At the LDA level, orthorhombic MnFe3Ni in Fmm2, No. 42 shows a mean density of states in a window of roughly ±0.4 eV centred on EF of 1.257 states/eV per atom, a spin polarization P close to the Fermi level of 14.76 % and a maximum spin magnetic moment on a single atom of 2.255 μB.

According to HSE06, W substituting for Sc in Sc2NO in R-3m (1 in 26) has a mean density of states in a window of roughly ±0.4 eV centred on EF of 0.203 states/eV per atom.

According to HSE06, tetragonal Nb2FePd in P4/mmm, No. 123 has a mean density of states in a window of roughly ±0.2 eV centred on EF of 0.741 states/eV per atom and a mean Fermi speed of 3.998 10⁵ m/s.

At the r²SCAN level, the orthorhombic CdHg4Te5(100) surface in Imm2, No. 44 (slab thickness = 4.6 Å) shows a CBM depth below vacuum of 3.59 eV.

At the HSE06 level, a neutral Mg-on-Sc antisite (site 1 of 2) in Mg3Sc2SiO8 in Cm (28-atom cell) shows a computed largest Eg near the Fermi energy of 3.853 eV, a computed E_LUMO − E_HOMO of 1.517 eV, a cell spin magnetic moment of 1 μB and a maximum spin magnetic moment on a single atom of 0.727 μB.

At the r²SCAN level, a neutral interstitial H atom (H(i)) in cubic TaMn2Ga in Fm-3m, No. 225 (32-atom simulation cell) (remark: doubtful) shows a mean density of states in a window of roughly ±0.4 eV centred on EF of 0.552 states/eV per atom, a spin polarization P close to the Fermi level of -0.76 %, a cell spin magnetic moment of 39.99 μB and a maximum spin magnetic moment on a single atom of 3.180 μB.

According to PBEsol, MgNiSn2 in Cmmm has an E_f of -0.19 eV/atom.

According to r²SCAN, the rhombohedral MgHg2Zn2Te5(11-20) surface in R3m, No. 160 (slab thickness = 8.9 Å) has an ionization potential of 5.45 eV.

At the HSE06 level, a Nb-for-Zr substitution (Nb(Zr)) in monoclinic YZr2Zn9 in C2/m, No. 12 (1 out of 6) shows a mean density of states in a window of roughly ±0.4 eV centred on EF of 0.506 states/eV per atom.

According to HSE06, a neutral Hf monovacancy (V(Hf)) (next to 6 N) in trigonal Hf2Nb4CN5 in P3m1, No. 156 (48-atom simulation cell, with respect to the elemental phases) (remark: doubtful: it includes the strain energy of another functional's geometry) has an E_f of 2.39 eV.

According to r²SCAN, cubic Hf3V in Fm-3m, No. 225 (remark: doubtful: the run may have ended in a false, metastable or unconverged electronic or spin state) has a mean density of states in a window of roughly ±0.4 eV centred on EF of 1.854 states/eV per atom and a maximum spin magnetic moment on a single atom of 0.000 μB.

According to r²SCAN, a Ti-for-Cr substitution (Ti(Cr)) in trigonal YCr2O6 in P-31m, No. 162 (1 out of 6) (remark: doubtful) has an energy of substitution of -3.31 eV.

According to r²SCAN, the (100) surface of ZrAu2 in I4/mmm (8.9 Å film) has a surface energy per unit area of 1.87 J/m².

According to HSE06, the tetragonal Ti2Pt(100) surface in I4/mmm, No. 139 (slab thickness = 9.4 Å) has a WF of 3.67 eV.

According to vdW-DF-cx, In substituting for Ti in 1T-TiTe2 in P-3m1 (1 in 9) has a mean density of states in a window of roughly ±0.4 eV centred on EF of 0.520 states/eV per atom.

According to r2SCAN+SOC, Ir4Cd3Si in Fmmm has a mean density of states in a window of roughly ±0.4 eV centred on EF of 0.434 states/eV per atom.

At the r²SCAN level, monoclinic In4GaAlSb6 in C2, No. 5 shows a mean density of states in a window of roughly ±0.4 eV centred on EF of 0.375 states/eV per atom.

According to r2SCAN+D3(BJ)-ATM, the rhombohedral CdHg3Te4(11-20) surface in R3m, No. 160 (slab thickness = 11.5 Å) has a CBM depth below vacuum of 4.34 eV.

At the HISS level, monoclinic Cd5SSe2Te2 in Cm, No. 8 shows a computed smallest direct gap of 1.652 eV and a harmonic mean of the directional hole effective masses of 0.303 m0.

According to r2SCAN+SOC, the (100) surface of Ba2ThS6 in P42/nmc (8.2 Å film) has a CBM depth below vacuum of 3.45 eV.

At the HSE06 level, an Ag-for-Ni substitution (Ag(Ni)) in cubic Ni4CuIn in F-43m, No. 216 (1 out of 16) (remark: not the ground state; doubtful) shows an energy of substitution of 0.94 eV.

According to HISS, As substituting for O (4-fold site) in In2Ge2O7 in Fd-3m (1 in 28) has a computed E_LUMO − E_HOMO of 1.830 eV, a cell spin magnetic moment of 1 μB and a maximum spin magnetic moment on a single atom of 0.337 μB.

According to PBEsol, a neutral Ta-on-Al antisite (Ta(Al)) (site 1 of 2) in tetragonal TaPt12Al3 in P4/mmm, No. 123 (32-atom simulation cell, with respect to the elemental phases) has an E_f of -0.29 eV.

According to PBEsol, rhombohedral Zr3O2 in R-3c, No. 167 has an incompressibility of 194 GPa.